First-principles data

amorphous Si3N4 with 4.3 NH2 and 4.3 NH per nm², reaction N-[C6H12BO2]* + MoCl5 → N-MoCl4* + [C6H12BO2]Cl at a full inhibitor layer of pinacolborane (bound by HBpin + H* → BC6H12O2* + H2; 1.7 per nm²), 1.16 nm² cell
functional: r²SCAN+rVV10
remark: not checked against measurements; its edge-sharing tetrahedra may be unusually reactive; one patch of a glass that a learned potential made; the slab has a lower form
transition-state energy relative to the separated reactants: 1.24 eV
energy barrier with respect to the adsorbed state: 2.17 eV
ΔE_rxn (separated reactants → adsorbed products): -0.32 eV
reaction energy to the fully separated products, referenced to the separated reactants: -0.02 eV

bare TiN(100), reaction [C5H4N]* + Ru(EtCp)2 → EtCp* + [C5H4N]Ru(EtCp)* (Ru(EtCp)2 = bis(ethylcyclopentadienyl)ruthenium) at a full inhibitor layer of pyridine (bound by pyridine → C5H4N* + ½ H2; 4.5 per nm²), less one molecule per cell,, 1.78 nm² cell
functional: r²SCAN+rVV10
remark: not checked against measurements; a structure isn't fully relaxed; from a constrained structure, not a true saddle
transition-state energy relative to the separated reactants: 5.43 eV

amorphous SiO2 surface bearing 4.1 OH groups per nm², reaction O-H* + HfCl4 → O-HfCl3* + HCl at a full inhibitor layer of 1,2,4-triazole (bound by triazole + OH* → C2H2N3* + H2O; 3.4 per nm²), less one molecule per cell,, 1.45 nm² cell
functional: HSE06-D3(BJ)//r²SCAN+rVV10
remark: not checked against measurements; one patch of a glass that a learned potential made; the slab has a lower form
transition-state energy relative to the separated reactants: -1.00 eV
energy barrier with respect to the adsorbed state: 0.71 eV
change in transition-state energy due to the inhibitor (inhibited − uninhibited, most favorable site on each): -0.26 eV
ΔE_rxn (separated reactants → adsorbed products): -1.59 eV
reaction energy to the fully separated products, referenced to the separated reactants: -1.12 eV

hydrogenated amorphous silicon carbon nitride (SiCN:H) with 39 at.% H (model composition Si36N22C28H54), reaction Si-C + H2 → Si-H + H-C of one molecule with one Si-C bond, at one 1.95 Å bond picked for a low transition state, with the attacked Si bonded to 2 N and 2 C, and the leaving C to 1 H and 3 Si at angles of 85°, 108° and 122° to the bond
functional: r²SCAN on r²SCAN+rVV10 geometries
remark: barely checked against measurements; the glass is a bond-switching model; probably about 0.2 eV too low, to judge by coupled cluster on molecules
energy of the transition state with respect to the separated reactants (free molecule and glass): 1.93 eV
barrier to reaction from the molecule's energetically most favourable state beside the bond: 1.97 eV

amorphous HfO2 with 6.7 OH per nm², reaction O-H* + Hf(NMe2)4 → O-Hf(NMe2)3* + HNMe2 (Hf(NMe2)4 = tetrakis(dimethylamido)hafnium) at a full inhibitor layer of trichloro(propyl)silane (bound by Si(nPr)Cl3 + H* → SiC3H7Cl2* + HCl; 2.5 per nm²), 1.19 nm² cell
functional: rev-vdW-DF2//r²SCAN+rVV10
remark: not checked against measurements; a higher saddle may lie on the way; a surface atom is drawn up, over an unknown barrier; an unconfirmed saddle; one patch of a glass that a learned potential made
transition-state energy relative to the separated reactants: 1.21 eV
energy barrier with respect to the adsorbed state: 1.97 eV
change in transition-state energy due to the inhibitor (inhibited − uninhibited, most favorable site on each): 2.88 eV

bare Ru(0001) surface, reaction Ru(dmpd)2 → C14H21Ru* + H* (by C-H scission; Ru(dmpd)2 = bis(2,4-dimethylpentadienyl)ruthenium) at a full inhibitor layer of acetic acid (bound by AcOH → C2H3O2* + ½ H2; 7.6 per nm²), less one molecule per cell,, 1.57 nm² cell
functional: optB88-vdW//r²SCAN+rVV10
remark: not checked against measurements
transition-state energy relative to the separated reactants: 1.44 eV
energy barrier with respect to the adsorbed state: 2.19 eV
change in transition-state energy due to the inhibitor (inhibited − uninhibited, most favorable site on each): 4.04 eV

bare W(110) surface, reaction [S]* + Zr(NMe2)4 → NMe2* + [S]Zr(NMe2)3* (Zr(NMe2)4 = tetrakis(dimethylamido)zirconium) at a full inhibitor layer of butanethiol (bound by BuSH → C4H9* + S* + ½ H2; 2.7 per nm²), 1.48 nm² cell
functional: r²SCAN+rVV10
remark: not checked against measurements; from a constrained structure, not a true saddle
transition-state energy relative to the separated reactants: 0.28 eV
energy barrier with respect to the adsorbed state: 0.84 eV

Si(100)-(2×1), with one OH and one H on each dimer, and every OH on the same side of the row, reaction O-H* + Ru(EtCp)2 → O-Ru(EtCp)* + EtCpH (Ru(EtCp)2 = bis(ethylcyclopentadienyl)ruthenium) at a full inhibitor layer of (dimethylamino)trimethylsilane (bound by SiMe3(NMe2) + H* → SiC3H9* + C2H7N; 3.4 per nm²), less one molecule per cell,, 1.18 nm² cell
functional: rev-vdW-DF2//r²SCAN+rVV10
remark: not checked against measurements; a higher saddle may lie on the way; a spectator ligand has slipped on or left its metal; an unconfirmed saddle
transition-state energy relative to the separated reactants: 2.85 eV
energy barrier with respect to the adsorbed state: 3.73 eV

a-Zr2Al2O7, reaction Al-O + NH3 → Al-NH2 + H-O of one molecule with one Al-O bond, mean over 3 typical bonds
functional: PBE0-D3(BJ) on r²SCAN+rVV10 geometries
remark: barely checked against measurements; a learned potential made the glass; probably about 0.2 eV too low, to judge by coupled cluster on molecules; the search is unsure in glasses with a metal; at some sites the attacked bond doesn't fully break; at some sites it includes a lasting rearrangement of the glass
energy of the transition state with respect to the separated reactants (free molecule and glass): 2.30 eV

organosilicate glass (SiCOH) with CH2 as a quarter of its bridges (modelled as Si32C16O48H32), reaction Si-O + HBr → Si-Br + H-O of one molecule with one Si-O bond, at one 1.62 Å bond picked for a low product, with the attacked Si bonded to 4 O, and the leaving O to 2 Si at an angle of 131° to the bond
functional: PBE0-D3(BJ) on r²SCAN+rVV10 geometries
remark: barely checked against measurements; the glass is a bond-switching model; probably about 0.2 eV too low, to judge by coupled cluster on molecules; the highest of 2 saddles
energy of the transition state with respect to the separated reactants (free molecule and glass): 1.43 eV
barrier to reaction from the molecule's energetically most favourable state beside the bond: 1.93 eV

amorphous Al2O3 with 7.2 OH per nm², reaction Mo(cht)(CO)3 → Mo(cht)(CO)2* + CO (Mo(cht)(CO)3 = tricarbonyl(cycloheptatriene)molybdenum) at a full inhibitor layer of aniline (bound by aniline + OH* → C6H6N* + H2O; 4.5 per nm²), less one molecule per cell,, 1.11 nm² cell
functional: HSE06-D3(BJ)//r²SCAN+rVV10
remark: not checked against measurements; from a constrained structure, not a true saddle; one patch of a glass that a learned potential made; the slab has a lower form
transition-state energy relative to the separated reactants: 4.11 eV
energy barrier with respect to the adsorbed state: 4.86 eV
change in transition-state energy due to the inhibitor (inhibited − uninhibited, most favorable site on each): 3.84 eV

a-Ta2O5, reaction Ta-O + H2 → Ta-H + H-O of one molecule with one Ta-O bond, at one 2.02 Å bond picked as typical, with the attacked Ta bonded to 6 O, and the leaving O to 2 Ta at an angle of 167° to the bond
functional: r²SCAN on r²SCAN+rVV10 geometries
remark: barely checked against measurements; a learned potential made the glass; probably about 0.2 eV too low, to judge by coupled cluster on molecules; the search is unsure in glasses with a metal; reducing the cations instead may be far more favourable; the attacked bond doesn't fully break; a higher saddle may lie on the way
energy of the transition state with respect to the separated reactants (free molecule and glass): 2.46 eV
barrier to reaction from the molecule's energetically most favourable state beside the bond: 2.39 eV